First-principles data

Task: estimate the LAK on r²SCAN geometries result for an O atom (neighbours Zn at 1.95 Å (which has 4 O), Zn at 1.98 Å (4 O), Zn at 2.02 Å (4 O), In at 2.27 Å (4 O); 2.96 Å from the defect) at an O vacancy (charge +1; the missing O was bonded to 2 In and 1 Zn; nearest metals Zn at 1.8 Å, In at 2.2 Å, In at 2.3 Å, Zn at 3.2 Å and Zn at 3.3 Å) in amorphous indium-zinc oxide (1:3 In:Zn) (remark: a learned potential made the glass; it may ionize in a larger cell; this form is never the stable one in HSE06).
Answer: spin-up minus spin-down s-electron count in the atomic PAW sphere 0.007 electrons and p spin population ρ_p inside the atom's PAW sphere 0.062 electrons